Computed values

compound & case & functional & remark & result \\
\hline
chlorinated α-Al2O3(0001), with 5.1 terminal Cl and 5.1 bridging OH per nm² & recoil ejection of OH from the surface, kick along the outward normal to the group OH as a whole, which has 3 O-Al bonds to the surface and whose O lies 2.63 Å below the highest atom, 1.37 nm² cell at 0 K, one trajectory after a recoil of 10.66 eV & r2SCAN molecular dynamics & - & OH restoring force (t = 4.97 fs) 3.24 eV/Å; OH restoring force (t = 10.11 fs) 5.42 eV/Å; OH restoring force (t = 16.09 fs) 6.49 eV/Å; OH restoring force (t = 24.46 fs) 2.80 eV/Å; OH restoring force (t = 36.46 fs) 0.42 eV/Å; OH restoring force (t = 49.96 fs) 0.27 eV/Å \\
rearranged form of amorphous HfO2 with F, then modified (added HF: 3.3 per nm²) & recoil ejection of OH from the surface, kick along the outward normal to the group OH as a whole, which has 3 O-Hf bonds to the surface and whose O lies 3.07 Å below the highest atom, 1.19 nm² cell at 0 K, one trajectory after a recoil of 8.114 eV & r2SCAN molecular dynamics & a learned potential made the glass & OH restoring force (t = 5.74 fs) 3.55 eV/Å; OH restoring force (t = 12.19 fs) 4.25 eV/Å; OH restoring force (t = 18.68 fs) 3.45 eV/Å; OH restoring force (t = 29.12 fs) 2.28 eV/Å; OH restoring force (t = 42.58 fs) 0.73 eV/Å; OH restoring force (t = 58.92 fs) 0.48 eV/Å \\